Within OFR2, Mo5S6 (space group P-31c) is found to have a density of states N(E) averaged over approximately EF ± 0.4 eV of 0.653 states/eV per atom.